Crystal	Symmetry	Case	Theory	Remark	Result
cubic zinc(II) sulfide	-	under biaxial strain of +1.5% in the (110) plane, other dimensions fixed	GGA-PBEsol	-	energy relative to the unstrained cell 4.414 meV/atom; mean in-plane stress, positive in tension 2.624 GPa
Pb₂ZrTiO₆ (lead zirconate titanate 50/50)	P4mm	-	RPBE	doubtful: it includes the strain energy of another functional's geometry	energy of formation -2.20 eV per atom
intermetallic Fe₅Ni₂	C2/m	biaxially strained by +2.4% in the (001) plane	GGA-PBE	-	volume 11.9 Å³ per atom
Pt2SSe3	Pm	Pm order with 33% unlike pairs	SevenNet-l3i5 (machine-learned potential)	doubtful: it includes the strain energy of another functional's geometry	energy relative to the P2/m order 0.956 meV/atom
silver copper sulfide AgCuS₂	P2₁/c	biaxially strained by +1.5% in the (001) plane	GGA-PBE	-	longest distance from S to its first shell of neighbours 2.557 Å; strain normal to the (001) plane -1.649 %
intermetallic TiTaAl₆	Cmmm	-	GGA-PBE	-	density of states within about 0.2 eV of the Fermi level 0.283 states/eV per atom
sodium magnesium phosphide NaMgP	P6₃mc	biaxially strained by +0.75% in the (0001) plane	LDA	doubtful	mean electronic relative permittivity 7.515; long-wavelength refractive index (mean over directions) 2.741
CuInO₂ (copper indium oxide)	P4mm	-	r²SCAN	-	density of states within about 0.2 eV of the Fermi level 0.324 states/eV per atom